Computed values

| Compound | System | Theory | Remark | Core-level O 1s binding-energy shift (relative to its element's mean in the defect-free film) [eV] |
|---|---|---|---|---|
| amorphous InGaZnO4 (cooled at 270 K/ps) | O atom (neighbours Zn at 1.90 Å (which has 4 O), Zn at 1.98 Å (4 O), Zn at 2.01 Å (4 O), Zn at 2.04 Å (4 O); 2.97 Å from the defect) at an O vacancy holding one H (charge +1; as H on metal; the missing O was bonded to 2 In and 2 Zn; nearest metals In at 1.9 Å, In at 2.4 Å, Zn at 2.8 Å, Zn at 2.8 Å and Zn at 3.0 Å) | r2SCAN ΔSCF | not checked against measurements; a learned potential made the glass; without the cell's charged background, about 0.2 eV higher per unit of positive charge | 0.75 |